{"formula": "knebelite (MnFeSiO₄)", "xc": "r2SCAN+U", "m_h* (∥ b) [m0]": 5.7}
{"formula": "CaH₄P₂O₈", "sg": "P1̄", "xc": "r2SCAN", "m_h* at 3° from [101̄] [m0]": 19, "m_h* at 25° from [101] [m0]": 28}
{"formula": "Ca2MgAsP", "sg": "Cmc21", "xc": "r2SCAN", "c-axis hole effective mass [m0]": 0.47, "m_h* (∥ b) [m0]": 1.0, "a-axis hole mass m_h,a [m0]": 1.6}
{"formula": "MgFeB₁₄", "sg": "Imma", "xc": "r2SCAN", "a-axis hole mass m_h,a [m0]": 4.3, "c-axis hole effective mass [m0]": 8.8, "m_h* (∥ b) [m0]": 10}
{"formula": "Mg₂PoSe", "sg": "I4̄2d", "xc": "r2SCAN+rVV10", "valence-band hole effective mass within the ab plane [m0]": 2.8, "c-axis hole effective mass [m0]": 1.1}
{"formula": "Li₂YScS₄", "sg": "P2/m", "xc": "r2SCAN", "m_h* (⊥ bc plane) [m0]": 0.49, "c-axis hole effective mass [m0]": 1.9, "m_h* (∥ b) [m0]": 1.9}
{"formula": "BiCdInS₄", "sg": "Imma", "xc": "r2SCAN+rVV10", "c-axis hole effective mass [m0]": 1.1, "a-axis hole mass m_h,a [m0]": 1.3, "m_h* (∥ b) [m0]": 1.7}
{"formula": "Rb2Pa2NpSe6", "sg": "C2/m", "xc": "r2SCAN+rVV10", "m_h* (∥ b) [m0]": 6.3, "hole band mass in a direction inclined at 3° to [100] [m0]": 18}
{"formula": "ZnS", "sg": "P3m1", "xc": "r2SCAN", "valence-band hole effective mass within the ab plane [m0]": 1.1, "c-axis hole effective mass [m0]": 2.3, "observed": "ZnS (hexagonal): hole mass = 1.4 m_e (along c, heavy hole); ZnS (α, P63mc): hole mass = 0.5 m_e (in the basal plane)"}
{"formula": "Na₄Au₂SbP", "sg": "Amm2", "xc": "r2SCAN", "a-axis hole mass m_h,a [m0]": 0.21, "m_h* (∥ b) [m0]": 0.84, "c-axis hole effective mass [m0]": 1.3}
{"formula": "TlCuTiTe3", "sg": "P21/m", "xc": "r2SCAN+rVV10", "m_h* (∥ b) [m0]": 0.23, "hole eff. mass (7° from ab-plane normal) [m0]": 1.1, "hole band mass in a direction inclined at 7° to [100] [m0]": 2.9}
{"formula": "CrC3N3H6S6", "sg": "R-3", "xc": "r2SCAN+rVV10", "valence-band hole effective mass within the ab plane [m0]": 2.9, "c-axis hole effective mass [m0]": 7.0}
{"formula": "KAg₃Cl₄", "sg": "I4̄2m", "xc": "r2SCAN+rVV10", "valence-band hole effective mass within the ab plane [m0]": 0.76, "c-axis hole effective mass [m0]": 8.3}
{"formula": "RbNa₂SbO₄", "sg": "I4̄2m", "xc": "r2SCAN", "valence-band hole effective mass within the ab plane [m0]": 5.6, "c-axis hole effective mass [m0]": 20}
{"formula": "C₁₆H₁₆I₂O₁₄Zn₂", "sg": "C2", "xc": "r2SCAN+rVV10", "m_h* (∥ b) [m0]": 4.3, "m_h* at 8° from [101̄] [m0]": 6.9, "m_h* at 5° from [101] [m0]": 15}
{"formula": "BaAg₂SiSe₂S₂", "sg": "C2", "xc": "r2SCAN+rVV10", "hole band mass in a direction inclined at 21° to [001] [m0]": 0.33, "hole effective mass at 21° from the a* axis [m0]": 0.42, "m_h* (∥ b) [m0]": 0.63}
{"formula": "Rb₃Sc₃US₈", "sg": "R3̄m", "xc": "r2SCAN+rVV10", "valence-band hole effective mass within the ab plane [m0]": 11}
{"formula": "cupromolybdite (Cu₃Mo₂O₉)", "xc": "r2SCAN", "m_h* (∥ b) [m0]": 7.2, "a-axis hole mass m_h,a [m0]": 22, "c-axis hole effective mass [m0]": 46}
{"formula": "NaCuCd₂F₈", "sg": "Cmmm", "xc": "r2SCAN", "c-axis hole effective mass [m0]": 10, "m_h* (∥ b) [m0]": 13, "a-axis hole mass m_h,a [m0]": 37}
{"formula": "NaZnPO₄", "sg": "P2₁/c", "xc": "r2SCAN", "m_h* (∥ b) [m0]": 3.4, "m_h* at 20° from [101] [m0]": 7.2, "m_h* at 15° from [101̄] [m0]": 11}
{"formula": "C14H14Br2NbO4", "sg": "C2/c", "xc": "r2SCAN+rVV10", "m_h* (∥ b) [m0]": 34}
{"formula": "Sr2Sb2O2S3", "sg": "C2/m", "xc": "r2SCAN", "hole effective mass at 14° from the a* axis [m0]": 0.28, "m_h* (∥ b) [m0]": 0.69, "hole band mass in a direction inclined at 14° to [001] [m0]": 2.8}
{"formula": "BaCuPaS₄", "sg": "P2₁/m", "xc": "r2SCAN", "m_h* (∥ b) [m0]": 0.31, "hole band mass in a direction inclined at 6° to [100] [m0]": 1.4, "hole eff. mass (6° from ab-plane normal) [m0]": 13}
{"formula": "In₂Se₃", "sg": "R3̄", "xc": "r2SCAN+rVV10", "valence-band hole effective mass within the ab plane [m0]": 0.51, "c-axis hole effective mass [m0]": 2.3}
{"formula": "Re₂P₅", "sg": "P1̄", "xc": "r2SCAN", "m_h* at 28° from [111̄] [m0]": 0.64, "m_h* at 20° from [011] [m0]": 0.90, "m_h* at 16° from [11̄1] [m0]": 1.5}
{"formula": "scheelite-type NaReO₄", "xc": "r2SCAN", "valence-band hole effective mass within the ab plane [m0]": 3.9, "c-axis hole effective mass [m0]": 6.7}
{"formula": "NaTiVS4", "sg": "Cm", "xc": "r2SCAN", "m_h* (∥ b) [m0]": 0.56, "hole band mass in a direction inclined at 11° to [001] [m0]": 2.9, "hole effective mass at 11° from the a* axis [m0]": 5.1}
{"formula": "chalcopyrite LiGaTe₂", "xc": "r2SCAN+rVV10", "valence-band hole effective mass within the ab plane [m0]": 0.67, "c-axis hole effective mass [m0]": 0.44}
{"formula": "SbB2O4F", "sg": "P32", "xc": "r2SCAN", "valence-band hole effective mass within the ab plane [m0]": 2.4, "c-axis hole effective mass [m0]": 2.2}
{"formula": "ScMnAsO", "sg": "P4/nmm", "xc": "r2SCAN", "valence-band hole effective mass within the ab plane [m0]": 0.49, "c-axis hole effective mass [m0]": 26}
{"formula": "LiAlSe2", "sg": "Pna21", "xc": "r2SCAN", "a-axis hole mass m_h,a [m0]": 0.72, "m_h* (∥ b) [m0]": 2.2, "c-axis hole effective mass [m0]": 2.5}
{"formula": "BaCrF₄", "sg": "C2/m", "xc": "r2SCAN+U", "hole band mass in a direction inclined at 6° to [100] [m0]": 6.8, "m_h* (∥ b) [m0]": 9.3}